compound, symmetry, functional, remark, result
YbNiSb, F-43m, r²SCAN+rVV10, -, D_calc 9.46 g cm⁻³; energy relative to competing phases 57 meV atom⁻¹; cohesive energy (E_coh) 4.10 eV atom⁻¹; density of states at the Fermi level 2.05 per eV per atom
orthorhombic Ti3PtC(001) slab, Cmcm, r2SCAN, -, surface energy per unit area 2.34 J/m²
rhombohedral Cu3TaSe3S, R3m, r2SCAN, -, E_form -0.64 eV atom⁻¹
monoclinic AgSi15C16(20-1) slab, Cm, r2SCAN, may be polar, surface energy per unit area 2.62 J/m²